DFT results

compound & space group & system & method & remark & result \\
\hline
uncoated NiAl(110) substrate & - & ordered monolayer of the thiol C12H10S (R-SH → RS* + ½ H2, R = biphenyl-4-yl) & optB88-vdW on rev-vdW-DF2 geometries & this kind of calculation missed its lab check & energetically most favourable coverage on a per-molecule basis, of 3.46 and 4.33 4.33 molecules/nm² \\
Si (silicon) & - & bismuth on a lattice site paired with antimony on a lattice site, net spin 1 μB at charge +1 and 0 μB at charge 0 & DD-r2SCAN + one-dimensional multiphonon theory with HSE06 coupling & it has rearranged away from the named sites; the pair isn't bound at some charges; one vibration describes it poorly; from an extrapolated curve; near or past the s-wave limit, so it only shows fast capture; such values missed their lab check badly, and real capture can be far faster & σn(T = 300 K) for direct multiphonon capture of an electron at a defect of charge +1 1.9e-12 cm² \\
GaN (gallium nitride) & - & phosphorus at the nitrogen position paired with a fluorine interstitial, charge +3, C1 symmetry, local vibrational mode: the highest of 5, mainly a stretch of N-P & DFT-r2SCAN & the structure may be metastable in r2SCAN & fraction of the mode's kinetic energy on one N atom 1.71 Å from the defect P atom 0.71; fraction of the mode's kinetic energy localized on the defect's P atom 0.21; vibration angle of the defect's P atom with respect to the c-axis 85 deg \\
YAl3N4 & Cm & Re on Y's site, an ordered alloy & r2SCAN with HSE06 band edges & a charge may not be stable & lowest charge state that is stable -2 e \\
reaction Ti(N(CH3)2)3(Cp)* → Ti(CH3NCH2)(N(CH3)2)2(Cp)* + H* on Si-terminated C54-TiSi2(111) precovered with 2.8 (Cp) per nm² & - & 1.82 nm² cell & RPBE//rev-vdW-DF2 & - & energy of the activated complex relative to the reactant in the gas phase 2.21 eV \\
reaction AlH3(N(CH3)3)* → AlH2(N(CH3)3)* + H* on Al-terminated Al3Ti(110) precovered with 6.4 I per nm² & - & 1.4 nm² cell & harmonic transition-state theory on r2SCAN+rVV10//rev-vdW-DF2 & the same calculation in rev-vdW-DF2 missed its lab check on clean surfaces' barriers; an adsorbed state may be short-lived; the layer has a lower arrangement that the search missed; may be too fast, as any rise to the separated fragments isn't counted & log₁₀ of the forward rate constant kf (s⁻¹) at 200 °C 11.1; log₁₀ of the forward rate constant kf (s⁻¹) at 300 °C 11.5; log₁₀ of the forward rate constant kf (s⁻¹) at 400 °C 11.7 \\
cubic TiC (titanium carbide) & Fm-3m & fluorine hopping between interstitial positions, at rest F takes a site of C and pushes that atom out, under 1 bar each of HF and H2, as if the solution stayed dilute and no compound formed & RPBE + harmonic transition-state theory on rescaled r2SCAN geometries and vibrations & not checked against measurements; one saddle of the network is mostly a move of host atoms, with an assumed prefactor; a lower path may have been missed & log10 permeability in atoms/(m·s) at 100 °C -63.1; log10 permeability in atoms/(m·s) at 400 °C -26.6; log10 permeability in atoms/(m·s) at 800 °C -9.6 \\
aqueous conversion of [Ru(C6H5O7)(OH)(H2O)2] (octahedral, triplet, ligand bound by 1 alcohol O and 2 carboxyl O, protonated at carboxyl O) to [Ru(C6H6O7)(OH)2(H2O)] (trigonal bipyramidal, singlet, ligand bound by 1 alcohol O and 1 carboxyl O, protonated at carboxyl O ×2) & - & balanced by liquid water; ligand, in any protonation state: citrate & r2SCAN-D4/SMD//B3LYP-D4 with no outer waters & not checked against measurements & standard Gibbs energy change at 25 °C 38.7 kJ/mol \\
AlSb (aluminum antimonide) & - & titanium at the aluminum position, charge -1, 2 unpaired electrons, no free-carrier scattering & PBEsol (partly with r2SCAN force constants) + T-matrix and Boltzmann transport & the same calculation in r2SCAN missed its lab check on dopants that give free carriers; the defect's scattering is probably a little low; leaves out scattering by the defect's spin or reorientation & phonon thermal conductivity at 300 K and a defect density of 1 × 10¹⁷ cm⁻³ 40.7 W/m-K; phonon thermal conductivity at 300 K and a defect density of 1 × 10¹⁸ cm⁻³ 40.1 W/m-K; lattice thermal conductivity (LTC) with 1 × 10^19 defects/cm^3 at T = 300 K 35.5 W/m-K; κph (T = 300 K, N_def = 1 × 10²⁰ cm⁻³) 21.8 W/m-K; κL at 300 K with 1 × 10²¹ defects/cm³ 9.13 W/m-K \\
monoclinic ZrO2 & P21/c & C on O's site next to Ge on Zr's site, charge -1, spin 1/2, on the O site with 4 Zr at a mean 2.21 Å, about C1 symmetry, nucleus: Zr with 6 O at 2.02 to 2.34 Å and 1 C at 2.32 Å, 2.32 Å from the atom with the most spin & PBEsol on HSE06 geometries & this charge is never the stable one; the isotropic part lacks core polarization & ⁹¹Zr anisotropic hyperfine coupling constant b (A∥ = a + 2b) -4.02 MHz \\
amorphous oxide with a metal composition of In:Ga:Zn = 4:1:1 & - & nearest metal to an H on metal at an O vacancy holding one H (charge +1) & LAK ΔSCF on r2SCAN geometries & not checked against measurements; a learned potential made the glass & Ga 2p binding energy shift scatter (1σ, 6 sites where the selected atom is Ga) 0.22 eV \\
clean Mo(110) & - & C atom (bonded to 3 H and Zn, and to Mo of the surface) of intact adsorbed ZnMe2, coverage 0.89 per nm² & RPBE ΔSCF on r2SCAN+rVV10 geometries & not checked against measurements; at best metastable, as a reacted form is lower & ΔBE(C 1s) + Φ(adsorbate-free surface), relative to C coordinated to 3 H and one Zn in gaseous ZnMe2 -1.76 eV \\